With r2SCAN+rVV10, we obtain for PbSe6Br2 (C2/m, no. 12) an ε(0) of 12.9. With r2SCAN, we obtain for double perovskite TaInBa2O6 an ε(0) of 26.1. In the lab, it shows a static permittivity of 37.2 (ceramic, microwave frequency). With r2SCAN+rVV10, we obtain for HgTeO3 (P2_1, no. 4) an ε(0) of 18.4. With r2SCAN+rVV10, we obtain for Au2BaGeS4 (I222, no. 23) an ε(0) of 11.6. With r2SCAN+rVV10, we obtain for MgBe2Cl6 (magnesium beryllium chloride) (C2/c, no. 15) an ε(0) of 5.6. With r2SCAN, we obtain for Cs2ZrSeCl4 (P4mm) an ε(0) of 17.1. Calculations on LuTeI (Cmcm, no. 63) with r2SCAN+rVV10 yield an ε(0) of 10.8. Calculations on ScSCl (Pmmn) with r2SCAN+D4 yield an ε(0) of 12.2. With r2SCAN+rVV10, we obtain for cubic K2LiAlF6 (Fm-3m) an ε(0) of 6.4. With r2SCAN+rVV10, we obtain for Tl3SbTe3 (P1) an ε(0) of 102.1. With r2SCAN, we obtain for C3N4 (I-42m, no. 121) an ε(0) of 7.1. With r2SCAN+D4, we obtain for 3R-Lu2CCl2 an ε(0) of 20.9.